Calculated properties

At the r2SCAN+rVV10 level, the (001) surface of Sb(BF4)F4 (space group Cmcm) shows a specific surface energy of 0.14 J/m^2.

At the r2SCAN+rVV10 level, Ge3TeSe2 (space group P3m1) shows an enthalpy of formation of -0.13 eV per atom.

At the r2SCAN+D4 level, BiCdO2I (space group P4mm) shows a density of 6.97 g/cm³ and an E_hull (compound itself excluded from the hull) of 35 meV per atom.

According to r2SCAN+rVV10, CdZn3Ga4Sb4Te4 (space group R3m) has a density of 5.66 g/cm³, an E_hull (compound itself excluded from the hull) of 21 meV per atom and a cohesive energy per atom of 2.83 eV per atom.